* fergusonite YNbO4 (C2/c): DFT-r2SCAN (remark: doubtful) electron band mass 1.64 mₑ
* InGaAsSb (P3m1), (11-20) facet, d_slab = 10.7 Å: B3LYP theoretical Eg^dir 1.665 eV
* cubic SrSi2, (001) facet, d_slab = 4.9 Å: PET-OMAD-S (machine-learned potential) surface formation energy 0.83 J/m^2
* tungsten rhenium molybdenum sulfide WReMoS6, 2D form: DFT-PBEsol mean distance to the closest neighbouring atom 2.386 Å, height difference Δz between the highest and lowest atoms 3.142 Å, lattice parameter a 5.418 Å, mean bond length at the Mo site for 6-fold coordination 2.401 Å, mean bond length at the Re site for 6-fold coordination 2.381 Å
* LiOH (P4/nmm), 2D form, 2L: HSE06@PBE electron affinity χ 0.86 eV
* calcium nickel zinc phosphide CaNiZnP2 (I-4m2), (100) facet, d_slab = 3.9 Å: DFT-PBE DOS within ~0.2 eV of EF 0.696 states/eV per atom
* gallium aluminum sulfide GaAlS3 (C2/m), (100) facet, d_slab = 15.1 Å: RPBE valence band maximum below the vacuum level 6.08 eV
* zirconium tantalum carbide ZrTa4C5 (R-3m), Cl_C (site 2 of 3), site fraction 1/20: rev-vdW-DF2 DOS within ~0.4 eV of EF 0.296 states/eV per atom
* SrCaPCl (P4/mmm), (110) facet, d_slab = 12.1 Å: revPBE+D3(BJ) theoretical Eg^dir 1.069 eV
* rutile GeO2, (001) facet, d_slab = 4.4 Å: DFT-PBE valence band maximum below the vacuum level 6.94 eV
* HfTi3 (P4/mmm): DFT (LDA) DOS within ~0.4 eV of EF 1.728 states/eV per atom
* Zn2PI, 2D form: DFT-PBE (remark: doubtful) electron affinity χ 2.65 eV
* KYC4 (C2/m), (010) surface, 9.7 Å film: HSEsol theoretical Eg^dir 3.556 eV
* TiVGe2Si2 (F222), (110) facet, d_slab = 6.3 Å: DFT-PBE DOS within ~0.2 eV of EF 0.631 states/eV per atom
* Cs2NaGaCl6 (R-3m): r2SCAN+D3(BJ) electron band mass 0.83 mₑ
* Ta-W compound TaW (Pm-3m), (110) facet, d_slab = 9.2 Å: EAM (force field) surface formation energy 2.21 J/m^2
* palladium nickel silicide PdNiSi (Amm2): DFT-PBEsol lattice parameter a 3.191 Å, unit cell dimension b 11.21 Å, lattice parameter c 6.300 Å, theoretical density 8.543 g/cm^3, mean distance to the closest neighbouring atom 2.339 Å, minimum interatomic distance 2.232 Å
* titanium cobalt palladium germanide Ti3CoPd2Ge3 (Amm2), (110) facet, d_slab = 7.1 Å: DFT-PBE surface formation energy 1.82 J/m^2
* platinum bismuth antimonide Pt4Bi7Sb (R3): SCAN (remark: doubtful: it includes the strain energy of another functional's geometry) heat of formation -0.33 eV/atom
* Cd2SeS (P-4m2): Stillinger-Weber (force field) atomic volume 26.2 Å^3/atom
* Ta2NbC3 (I4/mmm), (001) surface, 20.0 Å film: DFT-PBE work function Φ 3.81 eV
* zirconium niobium carbide ZrNb3C4 (R-3m), (11-20) facet, d_slab = 6.4 Å: DFT-PBE surface formation energy 3.04 J/m^2
* MnP-type PtSi: DFT-PBEsol lattice parameter a 5.573 Å, unit cell dimension b 3.610 Å, lattice parameter c 5.923 Å, theoretical density 12.44 g/cm^3, mean distance to the closest neighbouring atom 2.422 Å, minimum interatomic distance 2.422 Å; vs experimental value: a = 5.93 Å (oP8, on the paper's own axes), density 12.4 g/cm³ (orthorhombic, 298 K)
* Ba6N2BiSb (P-6m2): vdW-DF-C09 direction-averaged hole mass mh (harmonic mean) 0.197 mₑ, shear modulus (VRH average) 15.48 GPa, modulus of elasticity (Hill average) 40.25 GPa, highest Γ-point phonon frequency of the simulation cell 451.4 cm⁻¹, VRH Poisson's ratio 0.300